First-principles data

| compound | symmetry | system | functional | remark | result |
|---|---|---|---|---|---|
| BiSnAg | F-43m | - | DFT-PBEsol | - | calculated band gap 0.00 eV |
| Pb2NaYS4 | P2/m | - | PET-MAD-S 1.6 (machine-learned potential) | - | bulk modulus 56 GPa |
| PdZrGe | P63mc | - | AM05 | - | density of states within about 0.2 eV of the Fermi level 0.292 states/eV per atom; energy relative to the Pnma structure 99.84 meV/atom |
| TaTiHf2O8 | C2/m | - | PET-OMat-S (machine-learned potential) | - | volume 12.1 Å³ per atom |
| ordered WTe0.75Se1.25 | Cm | - | r2SCAN+D3(BJ) | - | hole mass (harmonic mean over directions) 0.983 m_e |
| Cu4Co8Nb3Hf | Pm-3m | - | DFT-PBEsol | - | density of states within about 0.4 eV of the Fermi level 0.792 states/eV per atom |
| C20H20S2 | P-1 | P = 0.5 GPa | r2SCAN+D3(BJ) | - | mean electron mass 2.47 electron masses |
| MgHgGe2P4 | I-4 | -1.2% uniaxial strain along [001] | PBEsol+D3 | doubtful | mean electron mass 0.13 electron masses |
| Ba2FePtO6 | Fm-3m | +1.6% biaxial strain in the (110) plane, other dimensions held | OFR2 | - | density of states within about 0.2 eV of the Fermi level 0.449 states/eV per atom; spin polarisation near the Fermi level -45.86 %; largest spin moment on one atom 3.788 μB |
| AlPt2Mg | P4/mmm | - | DFT (LDA) | - | volume 14.6 Å³ per atom |
| WVZr | Imma | +2.4% uniaxial deformation along [001] | DFT-PBEsol | - | density of states within about 0.2 eV of the Fermi level 1.165 states/eV per atom; energy relative to the unstrained cell 3.656 meV/atom; uniaxial stress, positive in tension 3.038 GPa |
| ordered Cd0.8Zn0.2Se0.6S0.2Te0.2 | C2 | Imm2 ordering, 20% unlike pairs | DFT-HSE06 | - | volume 28.2 Å³ per atom |
| Ba7Al3O2 | Cmmm | - | DFT-r2SCAN | - | lowest optical phonon at the zone centre (negative if imaginary) 16.79 cm⁻¹ |
| MnCuIn2S4 | Amm2 | - | DFT-PBEsol | - | density of states within about 0.2 eV of the Fermi level 0.351 states/eV per atom; spin polarisation near the Fermi level -72.80 %; largest spin moment on one atom 3.793 μB |
| In4AgCo2Ti4 | P2/m | - | DFT-r2SCAN | - | shortest distance from Ti to its first shell of neighbours 2.402 Å; longest distance from Ti to its first shell of neighbours 2.543 Å |
| RbCs3OCl2 | Immm | - | DFT (LDA) | - | volume 34.6 Å³ per atom |